crystal, symmetry, system, functional, remark, result
CsCl-type RhIn, Pm-3m, +1.6% biaxial strain in the (110) plane, PBEsol, -, electronic DOS in a window of about ±0.2 eV centered on the Fermi energy 0.576 states/eV per atom; avg. Fermi velocity v_F 4.146 10⁵ m/s; E(ε) − E(0) 5.432 meV/atom; average of the two in-plane principal stresses (tension taken as positive) 3.333 GPa
cooperite (PtS), -, -, r²SCAN, -, C44 29.09 GPa; Poisson's ratio (Voigt–Reuss–Hill average) 0.387; polycrystalline longitudinal sound velocity 4.364 km s⁻¹; isotropic aggregate V_S 1.877 km s⁻¹; Debye temperature (elastic) 238.0 K
ordered Sn₀.₇₅Ge₀.₂₅O₂, Pmmm, -, PBEsol, -, computed minimum direct energy gap 0.750 eV
CsLiSnS₂, C2/m, -, N12, doubtful: it includes the strain energy of another functional's geometry, E_f -0.9 eV atom⁻¹
ordered Hf₁.₅Ti₀.₅CN, Cmmm, -, PET-OMat-S (machine-learned potential), -, E_f -1.4 eV atom⁻¹
AlZrTa, Cmme, -, PBEsol, -, mean atomic volume 19 Å3/atom
SrMgPdSi₂, F222, -, LDA, -, electronic DOS in a window of about ±0.4 eV centered on the Fermi energy 0.361 states/eV per atom
Ti₃TeSe, Cmcm, -, HSE06+D3(BJ), -, "electronic DOS in a window of about ±0.4 eV centered on the Fermi energy 0.410 states/eV per atom; Hill-averaged shear modulus G_H 55.95 GPa; Young's modulus (Voigt–Reuss–Hill average) 134.6 GPa; maximum zone-centre vibrational frequency of the computational cell 339.5 cm⁻¹; energy of mixing ΔE_mix (reference states: Ti₃Te₂ and Ti₃Se₂, both in space group I4/mmm) 19.58 meV/atom; Poisson's ratio (Voigt–Reuss–Hill average) 0.203"
VMn₂, I4/mmm, -, PBEsol, -, compression modulus 275 GPa
beta-CuAlO₂, -, -, SevenNet-0 (machine-learned potential), -, lowest optical phonon frequency at Γ (imaginary shown as negative) -25.65 cm⁻¹
ordered Zn₀.₅Cd₀.₅O, P4/mmm, -, r²SCAN, -, mean atomic volume 12 Å3/atom
InGaPBi, Cc, -, PBEsol, -, computed band-gap energy 0.0 eV
NaBrF2, P63/mmc, -0.5% uniaxial strain along [0001], HSE06, -, computed minimum direct energy gap 3.212 eV
Sn₄PN₇, R3, -, PET-OMAD-S (machine-learned potential), -, mean atomic volume 12 Å3/atom
NbNiAl, F-43m, -, PBEsol, -, lowest optical phonon frequency at Γ (imaginary shown as negative) 265.7 cm⁻¹
Heusler MnCo2Si, Fm-3m, "+1% biaxial strain in the (001) plane, other dimensions held", PET-OMat-S (machine-learned potential), -, E(ε) − E(0) 3.124 meV/atom; average of the two in-plane principal stresses (tension taken as positive) 4.383 GPa